| Crystal | System | Functional | Remark | Result |
|---|---|---|---|---|
| CH3CH2C(a) → CH3CHC(a) + H(a) on the Rh(100) facet | - | harmonic transition-state theory on RPBE//rev-vdW-DF2 | - | 200 °C forward rate constant, log10(k/s⁻¹) 6.3; 300 °C forward rate constant, log10(k/s⁻¹) 7.5; 400 °C forward rate constant, log10(k/s⁻¹) 8.3; log10 kb (s⁻¹ per site, unit coverages) at 300 °C 8.0 |
| the reaction CH3OH* + Cl* → CH3O* + HCl* on Mo(110) precovered with 5.3 Cl per nm² | 1.12 nm² cell | harmonic transition-state theory on RPBE//rev-vdW-DF2 | the layer rearranges into a higher form than its reference, and a lower one may exist | 200 °C forward rate constant per site at unit coverages, log10(k/s⁻¹) 4.3; 300 °C forward rate constant per site at unit coverages, log10(k/s⁻¹) 5.9; 400 °C forward rate constant per site at unit coverages, log10(k/s⁻¹) 7.1 |
| bond-breaking step Al(C2H5)3Cl* → Al(C2H5)2Cl* + C2H5* on η2-CuAl(001) (b < c < a) terminated in Al/Cu | - | harmonic transition-state theory on rev-vdW-DF2 | this method missed its lab check on barriers | 200 °C forward rate constant, log10(k/s⁻¹) 7.3; 300 °C forward rate constant, log10(k/s⁻¹) 8.2; 400 °C forward rate constant, log10(k/s⁻¹) 8.8; log10 kb (s⁻¹ per site, unit coverages) at 300 °C 1.5 |
| the reaction MoP(PF3)4* → Mo(PF3)4* + P* on Mo/N-terminated β-Mo2N(001) | - | harmonic transition-state theory on optB88-vdW//rev-vdW-DF2 | the same calculation in rev-vdW-DF2 missed its lab check on barriers; a pose with a barely broken bond is lower; only an estimate, as no saddle converged | 200 °C forward rate constant, log10(k/s⁻¹) 11.8; 300 °C forward rate constant, log10(k/s⁻¹) 11.9; 400 °C forward rate constant, log10(k/s⁻¹) 12.0 |
| elementary step H2* → 2H* on Ir(211) in the presence of 1.8 CH2CHCH2* per nm² | in-plane cell area 1.09 nm² | harmonic transition-state theory on rev-vdW-DF2 | this method missed its lab check on clean surfaces' barriers; it may split as it lands; the saddle is mainly another motion than the bond's breaking | 200 °C forward rate constant, log10(k/s⁻¹) 9.7; 300 °C forward rate constant, log10(k/s⁻¹) 10.1; 400 °C forward rate constant, log10(k/s⁻¹) 10.3 |
| the reaction Al(CH3CH(CH2)CH3)3Cl* → Al(CH3CH(CH2)CH3)2Cl* + CH3CH(CH2)CH3* on Al-terminated Ni2Al3(10-11) | - | harmonic transition-state theory on optB88-vdW//rev-vdW-DF2 | the same calculation in rev-vdW-DF2 missed its lab check on barriers; an earlier saddle may be higher | 200 °C forward rate constant, log10(k/s⁻¹) 8.1; 300 °C forward rate constant, log10(k/s⁻¹) 9.1; 400 °C forward rate constant, log10(k/s⁻¹) 9.7; log10 kb (s⁻¹ per site, unit coverages) at 300 °C 0.6 |
| step O3* → O2* + O* on TMM-precovered Ru(10-15) (2.2 TMM/nm²) | 1.35 nm² cell, tmm: trimethylenemethane | harmonic transition-state theory on rev-vdW-DF2 | this method missed its lab check on clean surfaces' barriers; an adsorbed state may be short-lived; it may split as it lands; the layer has a lower arrangement that the search missed; the layer rearranges into a higher form than its reference, and a lower one may exist; the search may have missed a lower arrangement of the layer; the barrier may be far too high, as the top wasn't joined to the reactant; no saddle, as the path falls straight to the products; further bonds break past the saddle | 200 °C forward rate constant, log10(k/s⁻¹) 6.1; 300 °C forward rate constant, log10(k/s⁻¹) 7.3; 400 °C forward rate constant, log10(k/s⁻¹) 8.1 |
| surface dissociation step CN(ad) → C(ad) + N(ad) on RuAl(110), Al/Ru termination | - | harmonic transition-state theory on rev-vdW-DF2 | this method missed its lab check on barriers; the surface itself rearranges | 200 °C forward rate constant, log10(k/s⁻¹) -2.2; 300 °C forward rate constant, log10(k/s⁻¹) 0.4; 400 °C forward rate constant, log10(k/s⁻¹) 2.2; log10 kb (s⁻¹ per site, unit coverages) at 300 °C -4.8 |
| reaction Hf(N(CH3)2)2(NH3)(Cp)* → Hf(N(CH3)2)2(NH2)(Cp)* + H* on Hf/N-terminated HfN(100) | - | harmonic transition-state theory on optB88-vdW//rev-vdW-DF2 | the same calculation in rev-vdW-DF2 missed its lab check on barriers; the barrier may be too low, as DFT didn't follow the whole path | 200 °C forward rate constant, log10(k/s⁻¹) 4.7; 300 °C forward rate constant, log10(k/s⁻¹) 6.2; 400 °C forward rate constant, log10(k/s⁻¹) 7.2; log10 kb (s⁻¹ per site, unit coverages) at 300 °C -9.5 |
| elementary step SiHCl3* → SiHCl2* + Cl* on CoSi2(111) (Si termination) with N,N'-diisopropylacetamidinate pre-adsorbed at 1.3 per nm² | 1.49 nm² cell, iPr-amd: N,N'-diisopropylacetamidinate | harmonic transition-state theory on optB88-vdW//rev-vdW-DF2 | the same calculation in rev-vdW-DF2 missed its lab check on clean surfaces' barriers | 200 °C forward rate constant, log10(k/s⁻¹) 1.5; 300 °C forward rate constant, log10(k/s⁻¹) 3.3; 400 °C forward rate constant, log10(k/s⁻¹) 4.6; log10 kb (s⁻¹ per site, unit coverages) at 300 °C -3.9; log10 γ (reaction probability per gas-phase collision with the surface, no blocking by the layer, 300 °C) -8.1 |
| reaction Ni(tmeda)Cl2* → Ni(CH3N(CH3)CH2CHN(CH3)CH3)Cl2* + H* on Ni(111) | tmeda: tetramethylethylenediamine | harmonic transition-state theory on r²SCAN+rVV10//rev-vdW-DF2 | the same calculation in rev-vdW-DF2 missed its lab check on barriers; may be bound too weakly, as this method favours another spin; the barrier may be far too high, as the path may not begin at the reactant's lowest pose; it probably has a faster way to split; only an estimate, as no saddle converged | 200 °C forward rate constant, log10(k/s⁻¹) -1.4; 300 °C forward rate constant, log10(k/s⁻¹) 1.0; 400 °C forward rate constant, log10(k/s⁻¹) 2.7; log10 kb (s⁻¹ per site, unit coverages) at 300 °C -5.5; log10 of the reactive sticking coefficient at 300 °C 0.0 |
| reaction Hf(CH3O)(MeCp)2(CH3)* → Hf(MeCp)2(CH3)* + CH3O* on Si-terminated HfSi(210) (axes b < c < a) | - | harmonic transition-state theory on optB88-vdW//rev-vdW-DF2 | the same calculation in rev-vdW-DF2 missed its lab check on barriers; DFT didn't follow the whole path | 200 °C forward rate constant, log10(k/s⁻¹) 8.6; 300 °C forward rate constant, log10(k/s⁻¹) 9.3; 400 °C forward rate constant, log10(k/s⁻¹) 9.8; log10 kb (s⁻¹ per site, unit coverages) at 300 °C 6.4; log10 of the reactive sticking coefficient at 300 °C 0.0 |
| the reaction MoO2Br* → MoOBr* + O* on Si-terminated Mo5Si3(110) | - | harmonic transition-state theory on rev-vdW-DF2 | this method missed its lab check on barriers; the barrier may be far too high, as the top wasn't joined to the reactant; no saddle, as the path falls straight to the products | 200 °C forward rate constant, log10(k/s⁻¹) 8.7; 300 °C forward rate constant, log10(k/s⁻¹) 9.5; 400 °C forward rate constant, log10(k/s⁻¹) 10.1; log10 kb (s⁻¹ per site, unit coverages) at 300 °C 6.1 |
| cleavage of SiH3Cl* into SiH2Cl* + H* on a tetragonal MoSi2(112) slab terminated by Si and pre-covered by 4.0 PF3 per nm² | in-plane cell area 1.24 nm² | harmonic transition-state theory on optB88-vdW//rev-vdW-DF2 | the same calculation in rev-vdW-DF2 missed its lab check on clean surfaces' barriers; an adsorbed state may be short-lived; the layer has a lower arrangement that the search missed; the search may have missed a lower arrangement of the layer | 200 °C forward rate constant, log10(k/s⁻¹) 6.4; 300 °C forward rate constant, log10(k/s⁻¹) 7.3; 400 °C forward rate constant, log10(k/s⁻¹) 7.9 |
| the reaction SiCl4* → SiCl3* + Cl* on Si-terminated NbSi2(10-12) precovered with 5.2 I per nm² | 1.53 nm² cell | harmonic transition-state theory on optB88-vdW//rev-vdW-DF2 | the same calculation in rev-vdW-DF2 missed its lab check on clean surfaces' barriers; the surface itself rearranges; may be too fast, as any rise to the separated fragments isn't counted | 200 °C forward rate constant, log10(k/s⁻¹) -1.4; 300 °C forward rate constant, log10(k/s⁻¹) 1.0; 400 °C forward rate constant, log10(k/s⁻¹) 2.6; log10 γ (reaction probability per gas-phase collision with the surface, no blocking by the layer, 300 °C) -9.8 |
| C2H6* → 2 CH3* on Al-terminated NiAl(100) | - | harmonic transition-state theory on RPBE//rev-vdW-DF2 | - | 200 °C forward rate constant, log10(k/s⁻¹) -9.3; 300 °C forward rate constant, log10(k/s⁻¹) -5.4; 400 °C forward rate constant, log10(k/s⁻¹) -2.7; log10 kb (s⁻¹ per site, unit coverages) at 300 °C -12.7; log10 of the reactive sticking coefficient at 300 °C -19.8 |